{"compound": "beta-Si3N4", "space_group": "P63/m", "system": "O on N's site next to interstitial O, on the N site with 3 Si neighbours at a mean 1.74 Å, net spin 1 μB at charge -2 and 0 μB at charge -3", "method": "HSE06", "remark": "one charge is never the lowest (negative U); such values missed their lab check", "lattice relaxation energy in charge state -2, starting from the relaxed structure of charge state -3 [eV]": 1.80, "lattice relaxation energy in charge state -3, starting from the relaxed structure of charge state -2 [eV]": 1.73}
{"compound": "β-gallia", "space_group": "C2/m", "system": "(C_O–V_O) defect complex, O sites: CN = 4 to Ga, d_avg = 2.01 Å, and CN = 3 to Ga, d_avg = 1.87 Å, M = 1 μB (q = +3), 0 μB (q = +2)", "method": "HISS", "remark": "one charge is never the lowest (negative U); the pair isn't bound at some charges; such values missed their lab check", "lattice relaxation energy in charge state +3, starting from the relaxed structure of charge state +2 [eV]": 1.31, "Huang-Rhys parameter for charge state +3, from the relaxed geometry of charge state +2": 32, "effective phonon energy at charge +3, +3/+2 configuration coordinate [meV]": 35, "lattice relaxation energy in charge state +2, starting from the relaxed structure of charge state +3 [eV]": 1.41, "Huang-Rhys parameter for charge state +2, from the relaxed geometry of charge state +3": 32, "effective phonon energy at charge +2, +3/+2 configuration coordinate [meV]": 40}
{"compound": "4H-silicon carbide", "space_group": "P6_3mc", "system": "(Be_Si–Mg_Si) defect complex, Si(h)–Si(h) pair, M = 1 μB (q = -1), M = 0 μB (q = -2), metastable at q = -2", "method": "HISS", "remark": "the spin is unsure; such values missed their lab check", "lattice relaxation energy in charge state -1, starting from the relaxed structure of charge state -2 [eV]": 0.45, "Huang-Rhys parameter for charge state -1, from the relaxed geometry of charge state -2": 6.4, "effective phonon energy at charge -1, -1/-2 configuration coordinate [meV]": 64, "lattice relaxation energy in charge state -2, starting from the relaxed structure of charge state -1 [eV]": 0.51, "Huang-Rhys parameter for charge state -2, from the relaxed geometry of charge state -1": 6.8, "effective phonon energy at charge -2, -1/-2 configuration coordinate [meV]": 70}
{"compound": "rhombohedral perovskite lanthanum aluminum oxide", "system": "V_O, spin magnetic moments of 0 and 1 μB in charge states +2 and +1, respectively", "method": "HISS", "remark": "such values missed their lab check", "lattice relaxation energy in charge state +2, starting from the relaxed structure of charge state +1 [eV]": 1.28, "Huang-Rhys parameter for charge state +2, from the relaxed geometry of charge state +1": 36, "effective phonon energy at charge +2, +2/+1 configuration coordinate [meV]": 31, "lattice relaxation energy in charge state +1, starting from the relaxed structure of charge state +2 [eV]": 1.32, "Huang-Rhys parameter for charge state +1, from the relaxed geometry of charge state +2": 36, "effective phonon energy at charge +1, +2/+1 configuration coordinate [meV]": 32}
{"compound": "c-silicon", "system": "(Au_Si–Si_i) defect complex, overall spin moment 1 μB when the defect charge is 0, 0 μB when it is -1, metastable arrangement when it is 0", "method": "r²SCAN", "remark": "it has rearranged away from the named sites; one charge is never the lowest (negative U); such values missed their lab check", "lattice relaxation energy in charge state -1, starting from the relaxed structure of charge state 0 [eV]": 0.38}
{"compound": "alpha-quartz silicon dioxide", "system": "(C_Si–V_O) defect complex, overall spin moment 0 μB when the defect charge is -2, 1 μB when it is -3, metastable arrangement when it is -2", "method": "HSE06", "remark": "it has rearranged away from the named sites; an unsure charge correction; from an extrapolated curve; such values missed their lab check", "lattice relaxation energy in charge state -3, starting from the relaxed structure of charge state -2 [eV]": 4.04}
{"compound": "HfZrO4", "space_group": "Pc", "system": "Al on Zr's site next to interstitial H, net spin 1 μB at charge -1 and 0 μB at charge -2, in a metastable form at charge -1", "method": "HISS", "remark": "one charge is never the lowest (negative U); such values missed their lab check", "lattice relaxation energy in charge state -1, starting from the relaxed structure of charge state -2 [eV]": 2.09, "Huang-Rhys parameter for charge state -1, from the relaxed geometry of charge state -2": 72, "effective phonon energy at charge -1, -1/-2 configuration coordinate [meV]": 26, "lattice relaxation energy in charge state -2, starting from the relaxed structure of charge state -1 [eV]": 2.57, "Huang-Rhys parameter for charge state -2, from the relaxed geometry of charge state -1": 76, "effective phonon energy at charge -2, -1/-2 configuration coordinate [meV]": 32}
{"compound": "periclase (magnesia)", "system": "O_i, spin magnetic moments of 0 and 1 μB in charge states 0 and -1, respectively", "method": "r²SCAN", "remark": "one charge is never the lowest (negative U); such values missed their lab check", "lattice relaxation energy in charge state 0, starting from the relaxed structure of charge state -1 [eV]": 2.69, "Huang-Rhys parameter for charge state 0, from the relaxed geometry of charge state -1": 26, "effective phonon energy at charge 0, 0/-1 configuration coordinate [meV]": 104, "effective phonon energy at charge -1, 0/-1 configuration coordinate [meV]": 73, "luminescence band width at 0 K for capture of a hole by the defect with charge -1 [eV]": 0.80}